At the HSE06 level, monoclinic AgPtPS2 (space group P2_1/c, No. 14) shows a formation enthalpy of -0.40 eV per atom. At the r2SCAN, against HSE06's band edges level, Ni on Al's site in InAlP2 (space group P-4m2) shows a donor ionization energy of 2.21 eV, an energy of the defect's acceptor level (E_VBM = 0) of 0.76 eV, an ionization energy of the deepest defect level, measured from the nearer band edge of 0.76 eV, a photon energy ħω_max at the maximum of the defect emission band of 1.27 eV and a classical carrier capture barrier ΔE_b of 1.70 eV.